r2SCAN+rVV10 with HSE06 band edges predicts that a F dopant on a Te site in ordered Mg$_{0.75}$Cd$_{0.25}$Te (P-43m, #215) (ordered alloy, at the chemical-potential limit that minimizes the defect formation energy, μ_F = -5.31 eV and μ_Te = -1.03 eV referenced to the elements) (remark: not checked against measurements) has a defect formation energy at the valence band maximum (q = +1) of 0.49 eV, a defect formation energy at the valence band maximum (q = 0) of 2.59 eV, a defect formation energy at the valence band maximum (q = -1) of 4.16 eV and a defect formation energy at mid-gap of 1.87 eV. DD-PBE0 on HSE06 geometries gives Ir at an interstitial site in zincblende GaAs (charge +2, spin 1/2, about Cs symmetry, nucleus: As with 4 Ga at 2.45 to 2.46 Å, 6.19 Å from the atom with the most spin, mean of 2 alike) a ⁷⁵As nuclear quadrupole coupling constant of 9.43 MHz and a ∫(ρ↑ − ρ↓) dV over the atom's Voronoi cell of 0.020 electrons. r2SCAN meta-GGA gives an In atom (bonded to 5 O; 2.68 Å from the defect) at interstitial H (charge -1; as H on metal; nearest metals In at 1.9 Å, In at 1.9 Å, Zn at 2.3 Å, In at 2.7 Å and Ga at 3.3 Å) in amorphous 3:2:1 indium-gallium-zinc oxide (remark: not checked against measurements; a learned potential made the glass; usually not the lowest form at this charge; without the cell's charged background, about 0.2 eV higher per unit of positive charge; with the core hole its sign may differ) an In 1s binding energy shift without final-state effects, relative to the In average in the defect-free film of -0.17 eV and an initial-state In 1s core-level shift (CLS) from the same atom's binding energy in the pristine structure of 0.00 eV. HSE06 hybrid DFT gives a vanadium dopant on a Ti site in anatase TiO$_2$ (charge -1, spin 1, about C2v symmetry, nucleus: Ti with 6 O at 1.93 to 2.01 Å, 3.0 Å from the atom with the most spin, mean of 2 alike) (remark: hardly checked against measurements for such a metal) a smallest-magnitude principal value of the ⁴⁷Ti hyperfine tensor of -1.74 MHz, an intermediate-magnitude principal value of the ⁴⁷Ti hyperfine tensor of -2.04 MHz, a principal titanium-47 hyperfine parameter of greatest magnitude of -2.35 MHz and a core correction A$_{1c}$ to the isotropic ⁴⁷Ti HFCC of 0.19 MHz. r2SCAN meta-GGA gives Al$_3$Sc (Pm-3m, #221) (L1₂ structure, superimposed hydrostatic pressure of 8 GPa, [111] tension, other stresses relaxed, stress and strain relative to the pressurized cell) a transverse strain along [1-10] at 30% tensile strain of -2.2 %, a transverse strain along [1-10] at 32.5% tensile strain of -2.3 % and a transverse strain along [1-10] at 35% tensile strain of -2.3 %. LAK on r2SCAN geometries gives a hydroxyl's O at interstitial H (charge -1; with two electrons trapped on metals) in amorphous 1:2:1 indium-gallium-zinc oxide (remark: such values missed their lab check; a learned potential made the glass; some sites may ionize in a larger cell; most sites include a lasting rearrangement of the glass; most sites are probably less stable than at charge +1) a site-averaged magnitude of C_Q for ¹⁷O (33 sites) of 5.99 MHz, a lowest absolute value of C_Q(¹⁷O) across 33 sites of 3.64 MHz, a maximum absolute nuclear quadrupole coupling constant C_Q of oxygen-17 among 33 sites of 7.87 MHz, a standard deviation (1σ) of the magnitude of the ¹⁷O quadrupolar coupling constant C_Q over 33 sites of 1.06 MHz, an average of abs(C_Q) for oxygen-17 over the 4 sites where it is bound to 2 Ga of 7.06 MHz and a ¹⁷O C_Q magnitude (mean of the 5 sites with 1 Ga and 1 Zn neighbors) of 6.60 MHz. RPBE gives Sb at the Σ7 (321)/[-111] symmetric tilt GB in bcc Mo (one solute per 0.93 nm² of boundary area) (remark: only its sign in r2SCAN was checked against measurements) an effect of solute on work of separation, per solute atom, Rice-Wang (positive = cohesion-enhancing, negative = embrittling), without solute rearrangement to other surface sites of -1.35 eV. r2SCAN meta-GGA predicts that the Fe–vacancy pair moving on the Al sublattice in theta-Al$_2$O$_3$ (C2/m, #12) (path: the lowest for long-range travel along one line, charge -3) (remark: not checked against measurements) has an activation energy for migration of 2.54 eV. PBEsol ΔSCF on r2SCAN+rVV10 geometries gives a C atom (in C2H5; bonded to 2 H and C, and to Si of the surface) of reacted AlEt3 (split into C4H10AlF (with F from the slab, on F) and C2H5 (on Si)) on Si(100)-(2×1):F with F–Si–Si–F dimers (surface concentration Γ = 0.85 nm⁻²) (remark: not checked against measurements; other products may be lower) a C 1s CLS (ref. C bonded to 2 H, C and Al in AlEt3 gas) of 0.46 eV. rev-vdW-DF2 with spin-orbit coupling gives 6-layer MoS$_2$ in AbA BcB CaC BcB CaC BcB stacking (stacking order: bottom → top, anions: uppercase) (remark: not checked against measurements) a share of the CBM partial charge density in layer 5 from the bottom of 11 % and a share of the CBM partial charge density in layer 6 from the bottom of 4 %. harmonic transition-state theory on optB88-vdW//rev-vdW-DF2 predicts that CO loss from RhCl(CO)* to give RhCl* and CO* on Rh(211) with a pre-existing adlayer of 5.6 CO per nm² (cell cross-section 1.07 nm^2) (remark: the same calculation in rev-vdW-DF2 missed its lab check on clean surfaces' barriers; an adsorbed state may be short-lived; the saddle has no imaginary mode on a rigid slab; the saddle is mainly another motion than the bond's breaking) has a log10 of the forward rate coefficient in s⁻¹ at 200 °C of 10.9, a log10 of the forward rate coefficient in s⁻¹ at 300 °C of 11.1 and a log10 of the forward rate coefficient in s⁻¹ at 400 °C of 11.3. PBEsol on HSE06 geometries predicts that a Ca dopant on a Hf site complexed with a W dopant on a Hf site in monoclinic HfO$_2$ (P2$_1$/c, #14) (charge +1, spin 1/2, about C1 symmetry, nucleus: O with 3 Hf at 2.04 to 2.19 Å, 2.8 Å from the atom with the most spin) (remark: this charge is never the stable one; the sign means little, as η is near 1) has a ¹⁷O quadrupole coupling constant of -1.42 MHz. optB88-vdW//rev-vdW-DF2 gives the Pt(111)-mediated cleavage of adsorbed cyclo[CH(O)CHCHCHCH] into surface-bound C5H5 and O fragments (remark: the same calculation in rev-vdW-DF2 missed its lab check) a barrier height from the adsorbed reactant to the transition state of 1.07 eV. HSE06 hybrid DFT predicts that an Al dopant on a Hf site complexed with a F dopant on an O site in ordered Hf$_{0.5}$Zr$_{0.5}$O$_2$ (Pc, #7) (spin-1/2 center of approximate C1 symmetry in the +1 charge state, on the O site bonded to 2 Hf and 1 Zr (mean bond length 2.11 Å), polar o-phase, Hf and Zr ordered on alternate (001) planes) (remark: a lower, rearranged state exists) has a total spin population on the Al atoms of -0.01 electrons, a total spin population on the F atoms of 0.00 electrons, a total spin population on the Hf atoms of -0.01 electrons, a total spin population on the O atoms of 1.03 electrons and a total spin population on the Zr atoms of -0.01 electrons. r2SCAN meta-GGA gives an added Pd atom in CoSi$_2$ (Fm-3m, #225) (having replaced one Co by kick-out, that Co pushed off its site) (remark: not checked against measurements) an E$_f$ − E$_f$,min for Pd sites, Co-rich limit bounded by zero native defect formation energy of 0.13 eV, an E$_f$ − E$_f$,min for Pd sites, Si-rich limit bounded by zero native defect formation energy of 1.07 eV and a defect formation energy relative to the lowest-energy Pd site, with chemical potentials halfway between their extremes of 0.60 eV. r2SCAN ΔSCF on r2SCAN+rVV10 geometries gives a Ti atom (bonded to 4 O, and to O of the surface) of intact adsorbed Ti(OiPr)4 on clean (100)-oriented MgO surface (surface concentration Γ = 0.57 nm⁻²) (remark: not checked against measurements; less sure, as electrons probably drifted into a level that the hole pulls down; less sure for a transition metal in a compound) a core-level Ti 2p3/2 binding-energy shift (relative to Ti bonded to 4 O in gaseous Ti(OiPr)4) of -0.50 eV and a final-state (screening) part of the Ti 2p3/2 shift (relative to Ti bonded to 4 O in gaseous Ti(OiPr)4) of -1.21 eV.